Simulation summary

PBEsol gives KBiF6 in P312 a calculated density of 3.631 g cm⁻³ and an average nearest-neighbor distance of 2.094 Å.
PBEsol gives ScYO2 in R-3m a calculated density of 4.518 g cm⁻³, an average nearest-neighbor distance of 2.166 Å, a lattice parameter along the a axis of 3.341 Å, a unit-cell edge length c of 18.92 Å and a mean Sc-site bond distance (CN = 6) of 2.163 Å.
PBEsol predicts that BaSrCdTeO6 in Cm has a calculated density of 6.596 g cm⁻³, an average nearest-neighbor distance of 2.100 Å, a lattice parameter along the a axis of 10.06 Å, a cell length b of 5.818 Å, a unit-cell edge length c of 5.905 Å and an angle between the a and c axes of the conventional cell of 125.2 deg.
PBEsol gives Gd2Rh6BC in Fm-3m a calculated density of 11.10 g cm⁻³, an average nearest-neighbor distance of 2.230 Å, a lattice parameter along the a axis of 8.297 Å and a mean Gd-site bond distance (CN = 12) of 2.934 Å.
r2SCAN gives BaCaHgSb2 in Cmc21 a calculated density of 6.208 g cm⁻³, an average nearest-neighbor distance of 3.070 Å, a lattice parameter along the a axis of 4.735 Å, a cell length b of 18.77 Å, a unit-cell edge length c of 7.481 Å and a mean Hg-site bond distance (CN = 4) of 2.932 Å.
r²SCAN+D3(BJ) gives VSnS3Te in P3m1 a calculated density of 4.952 g cm⁻³, an average nearest-neighbor distance of 2.549 Å, a lattice parameter along the a axis of 3.583 Å, a unit-cell edge length c of 11.87 Å and a mean V-site bond distance (CN = 6) of 2.437 Å.
r2SCAN gives SrPbBr4 in P4/mmm a calculated density of 5.067 g cm⁻³, an average nearest-neighbor distance of 3.195 Å, a lattice parameter along the a axis of 5.222 Å, a unit-cell edge length c of 7.384 Å and an average distance from Br to its 4 nearest neighbors of 3.198 Å.
r2SCAN gives BeOsPb in I4mm a calculated density of 14.01 g cm⁻³, an average nearest-neighbor distance of 2.431 Å, a lattice parameter along the a axis of 3.178 Å, a unit-cell edge length c of 9.539 Å and a mean Pb-site bond distance (CN = 10) of 2.980 Å.
PBEsol gives EuOCl in R-3m a calculated density of 5.469 g cm⁻³, an average nearest-neighbor distance of 2.469 Å, a lattice parameter along the a axis of 3.861 Å and a mean Cl-site bond distance (CN = 10) of 3.352 Å. As measured, EuOCl (P4/nmm) has a density of 6.42 g/cm³.
PBEsol predicts that Ca2Zn2SiGa in P-6m2 has a calculated density of 4.197 g cm⁻³, an average nearest-neighbor distance of 2.696 Å, a lattice parameter along the a axis of 4.298 Å, a unit-cell edge length c of 7.634 Å and a mean Ga-site bond distance (CN = 3) of 2.482 Å.
HSE06 predicts that Cu2InAlSe2S2 in P1 has a calculated density of 4.705 g cm⁻³, an average nearest-neighbor distance of 2.346 Å, a lattice parameter along the a axis of 5.587 Å, a cell length b of 5.591 Å, a unit-cell edge length c of 6.794 Å and an average distance from S to its 4 nearest neighbors of 2.355 Å.
PBEsol predicts that Au4Sn2Se3STe2 in P1 has a calculated density of 7.993 g cm⁻³, an average nearest-neighbor distance of 2.459 Å, a lattice parameter along the a axis of 6.751 Å, a cell length b of 7.121 Å, a unit-cell edge length c of 7.462 Å and a mean Au-site bond distance (CN = 4) of 2.740 Å.
r2SCAN predicts that TlGe2Sb in I-42d has a calculated density of 6.490 g cm⁻³, an average nearest-neighbor distance of 2.692 Å, a lattice parameter along the a axis of 6.250 Å, a unit-cell edge length c of 12.35 Å and a mean Tl-site bond distance (CN = 4) of 2.703 Å.
r2SCAN gives MnMo2Al3 in Cmmm (remark: not the ground state) a calculated density of 6.173 g cm⁻³, an average nearest-neighbor distance of 2.683 Å, a lattice parameter along the a axis of 3.443 Å, a cell length b of 12.45 Å, a unit-cell edge length c of 4.115 Å and a mean Mo-site bond distance (CN = 12) of 2.768 Å.
r2SCAN predicts that L10 PtMn has a calculated density of 14.05 g cm⁻³, an average nearest-neighbor distance of 2.717 Å, a d_min(Pt–first shell) of 2.717 Å and a maximum first-shell Pt–neighbour separation r_max of 2.841 Å.
r2SCAN predicts that CdC2N2Se2 in C2/c has a calculated density of 3.651 g cm⁻³, an average nearest-neighbor distance of 1.514 Å, a lattice parameter along the a axis of 13.95 Å, a cell length b of 5.638 Å, a unit-cell edge length c of 7.501 Å and an angle between the a and c axes of the conventional cell of 96.28 deg.